Q: What does r²SCAN on HSE06 geometries give for the Cl–Sc complex (Cl_{C}–Sc_{Si}) in 4H-CSi [P63mc, No. 186] (4H polytype, charge +1, spin 1/2, on the quasi-cubic site of C and the quasi-cubic site of Si, about Cs symmetry, nucleus: Si with 4 C at 1.88 to 1.90 Å, 3.31 Å from the atom with the most spin)?
A: The integrated spin magnetization in the atom's Voronoi volume is 0.020 electrons.

Q: What does r²SCAN+rVV10 give for a C atom (bonded to 3 H and C) of intact adsorbed EtOH on amorphous Ta2O5 with a surface OH density of 4.7 nm⁻² (at a coverage of 0.79/nm²) (remark: one small patch, and a learned potential made the glass; the surface is metastable, as it has a lower form)?
A: The C–H bond length is 1.09 Å, the C-C bond distance is 1.51 Å and the vertical offset Δz from the highest non-H atom of the pre-adsorption surface is 0.7 Å.

Q: What does ωB97M-V/SMD//B3LYP-D4 give for SiF3–N(CH3)2 + H2O (aqueous Si–N cleavage, SiCN cluster model) (neat H₂O, associative path, 3 added explicit H₂O) (remark: this method missed its lab check)?
A: The reactant complex (RC) electronic energy relative to infinitely separated reactants is -22.1 kJ/mol, the electronic energy of the Si–O bond-forming first transition state with respect to the separated reactants is -9.8 kJ/mol, the relative electronic energy of the first intermediate (adduct, separated reactants = 0) is -27.8 kJ/mol, the Eel(INT2, adduct) − Eel(separated reactants) is -32.5 kJ/mol, the ΔE(TS3) vs. separated reactants (2 H transfers) is -28.6 kJ/mol and the relative electronic energy of intermediate 3 (adduct, separated reactants as zero) is -117.4 kJ/mol.

Q: What does rev-vdW-DF2 give for MoO2Br2 adsorbed on Si-terminated tetragonal MoSi2(112) precovered with 4.0 N(CH3)2 per nm² (surface cell area 1.24 nm²) (remark: the surface itself rearranges)?
A: The total net Bader charge summed over the adsorbate atoms is -2.89 e, the adsorbate-induced work function change is 0.54 eV and the highest unscaled harmonic adsorbate frequency ω_max is 637 cm-1.

Task: estimate the LAK on r²SCAN geometries result for a Ga atom (bonded to 4 O at 1.81 to 1.87 Å) (the lower in coupling of 2 such) in amorphous mixed oxide of indium, gallium and zinc in the atomic proportions 1:3:2 (quenched, defect-free, sample ID 8) (remark: such values missed their lab check; a learned potential made the glass).
Answer: NQCC C_Q for Ga-71 -14.6 MHz

Q: What does rev-vdW-DF2 give for the reaction Si3H8* + F* → SiH3SiH2SiH2* + HF* on Si-terminated IrSi(011) (axes b < a < c) precovered with 5.1 F per nm² (surface cell area 1.57 nm²) (remark: this method missed its lab check on clean surfaces' barriers; an adsorbed state may be short-lived; it may split as it lands; the surface itself rearranges; the layer rearranges into a higher form than its reference, and a lower one may exist; the barrier may be too high, as the path starts above the reactants' lowest state; only an estimate, as no saddle converged; further bonds break past the saddle)?
A: The transition-state energy relative to the separately adsorbed reactants is 0.97 eV.

Task: estimate the optB88-vdW//rev-vdW-DF2 result for the decomposition step of surface-bound cyclic CCHCHCHCHCH to cyclic CCCHCHCHCH plus adsorbed H on Ir(100) (remark: not checked against measurements).
Answer: reaction energy E_rxn, non-interacting separate adsorbates -0.32 eV

Task: estimate the r²SCAN result for Mg on Si's site next to Si on N's site in β-Si3N4 [P63/m] (charge -1, C1 symmetry, local vibrational mode: the 2nd highest of 6, mostly of atoms other than the defect's Mg) (remark: the structure may be metastable in r2SCAN).
Answer: fraction of the mode's kinetic energy on an N atom 1.92 Å from the defect's Mg (larger fraction of 2 such atoms) 0.62, normalised kinetic energy distribution (KED) weight of the Si atom contributing more to the mode out of 2 nearby 0.09, kinetic energy distribution (KED) fraction for the more weakly contributing of 2 N atoms located 1.92 Å from the defect Mg 0.08, modal KE fraction (nearby Si, lower value of 2) 0.06 and mode kinetic energy fraction on N at 1.94 Å from the defect's Mg 0.04

Task: estimate the r²SCAN+rVV10 result for the reaction O-SbCl2* + H2O → O-SbCl(OH)* + HCl (co-reactant's ligand exchange; following O-H* + SbCl3 → O-SbCl2* + HCl; the grafted Sb is bonded to one O of the surface) on α-cristobalite SiO2(101) with 4.9 single silanols per nm² (1.63 nm² cell).
Answer: d(Sb-O) of the new bond, product 2.00 Å

Task: estimate the r²SCAN result for an In atom (bonded to 6 O; 2.61 Å from the defect) at interstitial H (charge -1; as a hydroxyl; nearest metals In at 2.5 Å, In at 2.5 Å, Zn at 2.5 Å, In at 2.6 Å and In at 2.7 Å) in amorphous In-Ga-Zn oxide (In:Ga:Zn = 5:1:3) (remark: not checked against measurements; a learned potential made the glass; it may ionize in a larger cell; metals trap two of the electrons, and in HSE06 such forms are almost never as stable as charge +1; includes a lasting rearrangement of the glass; without the cell's charged background, about 0.2 eV higher per unit of positive charge; with the core hole its sign may differ).
Answer: In 1s binding energy shift without final-state effects, relative to the In average in the defect-free film 0.18 eV and initial-state ΔBE(In 1s) vs. the same atom without the defect 0.15 eV

Q: What does r²SCAN+rVV10 give for 2H-WSe2 (P63/mmc) with V on 12.5% of the W sites (2.0×10²¹ cm⁻³) (bulk layered crystal, periodic array of neutral dopants, at the undoped r2SCAN+rVV10 lattice, site symmetry -6m2) (remark: not checked against measurements)?
A: The mean bond distance between the vanadium atom and its first neighbours is 2.486 Å, the V offset from the regular lattice position is 0.00 Å, the total magnetization per dopant atom is 0.64 Bohr magnetons and the mean nearest-neighbour distance at the substitution site in the pristine host is 2.533 Å.

Q: What does HSE06-D3(BJ)//r²SCAN+rVV10 give for the reaction H2(g) + Cl* → H* + HCl(g) (exchange with a surface group; the molecule's H atom bonds to the surface group's Cl atom, and the rest of the molecule stays on the surface) at a surface Ga atom on otherwise clean GaP(001)-2×4, mixed-dimer model (hydrogen attached to an adjacent phosphorus atom, in-plane cell area 2.36 nm²) (remark: not checked against measurements)?
A: The ΔE_ads of the pre-reaction complex (negative when bound) is -0.07 eV, the net energy change from isolated reactants to isolated products is 1.09 eV, the reaction energy ΔE from non-interacting reactants to adsorbed products, desorption not included is 0.76 eV and the volatile by-product desorption energy is 0.33 eV.

Q: What does RPBE//r²SCAN+rVV10 give for the reaction GaH* + Cl* + H2(g) → GaH2* + HCl(g) at a top Ga atom (originally bonded to 3 N and 2 Cl) on GaN(0001) with Cl at three quarters of a monolayer relative to the top Ga layer (1.05 nm² surface cell) (remark: not checked against measurements; a state may be metastable; the polar slab has an unscreened field)?
A: The reaction energy of the ligand's uptake is 2.99 eV.

Task: estimate the HSE result for N on O's site next to Zn on Cu's site in Cu2O [Pn-3m] (in its lowest form at each charge) (remark: not checked against measurements).
Answer: defect relaxation volume for q = 0 1.0 Å³, rate of change of formation energy with (001) in-plane biaxial tensile strain at charge 0 -2 meV/%, lowest slope of formation energy vs. tensile strain among defect orientations, uniaxial stress along [110], charge 0 -3 meV/% and strain derivative of the defect formation energy for uniaxial stress along [110] (tensile strain positive), charge state 0, maximum over defect orientations 2 meV/%

Q: What does rev-vdW-DF2 give for the reaction Al(CH3)2Cl* → Al(CH3)Cl* + CH3* on Al-terminated RuAl(100) whose surface already holds 11.2 CO per nm² (surface cell area 1.07 nm²) (remark: this method missed its lab check on clean surfaces' barriers; the layer rearranges into a higher form than its reference, and a lower one may exist; the barrier may be far too high, as the top wasn't joined to the reactant; no saddle, as the path falls straight to the products)?
A: The energy barrier of the proposed pathway from the adsorbed reactant is 3.30 eV and the peak energy of the proposed reaction pathway with respect to the gaseous reactant is 2.99 eV.

Task: estimate the r²SCAN result for Ir migration by the interstitial mechanism in W2N [I41/amd].
Answer: Bader charge on Ir in the most stable configuration -1.27 e, m_Ir, lowest-energy state 0 Bohr magnetons, ΔV_rel (ground state) 26.8 Å³, shortest Ir-W distance in the lowest-energy state 2.29 Å and shortest Ir-N distance in the lowest-energy state 2.91 Å